DFT results

- C2H8MgN2O4Te2 [P21/c], at 8 GPa: r2SCAN+rVV10 (remark: doubtful) orientationally averaged effective hole mass (harmonic average) 0.865 m₀
- C₃₈H₅₂N₂Se₂ [No. 2]: rVV10 orientationally averaged effective hole mass (harmonic average) 1.620 m₀